Computed values

crystal & space group & system & method & remark & surface energy [J/m2] \\
\hline
ZrTa2WC4 & R3m & (11-20) surface, 4.7 Å film & DFT-PBEsol & - & 3.5 \\
barium magnesium oxide (Ba2MgO3) & No. 15 & (001) slab, 18.7 Å thick film & MACE-MPA-0 (machine-learned potential) & - & 0.7 \\
strontium tin oxide (Sr2Sn3O8) & No. 12 & (110) slab, 16.7 Å thick film & r2SCAN+D3(BJ)-ATM & doubtful: it includes the strain energy of another functional's geometry & 1.2 \\
Y4CSn2(100) surface & No. 139 & 4.7 Å thick film & DFT-PBEsol & - & 1.1 \\
intermetallic Hf4Rh3Zn(100) surface & No. 139 & 4.6 Å thick film & SevenNet-l3i5 (machine-learned potential) & - & 1.0 \\
Sc6As5Se(010) surface & No. 12 & 11.5 Å thick film & DFT-r2SCAN & - & 1.6 \\
AgBO2 & C2/c & (001) surface, 3.8 Å film & r2SCAN+rVV10 & doubtful: it includes the strain energy of another functional's geometry & 0.7 \\
intermetallic Pt2Ni3Al5(110) surface & No. 123 & 4.2 Å thick film & HISS & doubtful: it includes the strain energy of another functional's geometry & 1.6 \\
lanthanum ruthenium silicide (LaRuSi2) & No. 11 & (010) slab, 4.1 Å thick film & r2SCAN+SOC & doubtful: it includes the strain energy of another functional's geometry & 1.4 \\
gold tin antimonide (AuSn4Sb3) & No. 31 & (010) slab, 8.0 Å thick film & DFT-HSE06 & doubtful: it includes the strain energy of another functional's geometry & 0.3 \\
intermetallic CaNiGa2(110) surface & No. 63 & 11.2 Å thick film & DFT-PBEsol & - & 1.3 \\
magnesium platinum gallium germanide (Mg3PtGa3Ge2) & No. 189 & (10-10) slab, 5.8 Å thick film & DFT-r2SCAN & - & 0.9 \\